Simulation summary

According to HSE12, a Na dopant on a Ca site in tetragonal Pt₄CaSi₂ (#136) (substituted fraction x = 1/4) has an electronic density of states near the Fermi level (within about 0.4 eV) of 0.267 states/eV per atom. At the HSE06 hybrid DFT level, a neutral Li interstitial in monoclinic InCd₂Sc₃O₈ (#8) (28-atom cell, chemical potentials of the pure elements) (remark: doubtful: it includes the strain energy of another functional's geometry) shows a formation energy E_f of 0.03 eV. At the DFT (PBEsol) level, cubic CoMoTiHf (#216) shows a computed band-gap energy of 0.00 eV. At the DFT (PBEsol) level, orthorhombic GaFe₄W₂V (#47) shows a volume of 12.3 A^3/atom.